At the r2SCAN+rVV10 level, a gain peak (mostly the O-C stretch of CH3 bonded to O; the lower in wavenumber of 2 such) in the infrared difference spectrum (after less before, reacting groups only, field normal to the surface, 20 cm-1 line width) of the step O-H* + Si(nPr)(OMe)3 → O-Si(OMe)3* + C3H8 on amorphous SiO2 with 4.1 OH per nm² (1.5 nm² cell) (remark: not checked against measurements; one small patch, and a learned potential made the glass; the product may have lower forms) shows a height-matched single-line IR intensity gained per simulation cell of 130 km/mol.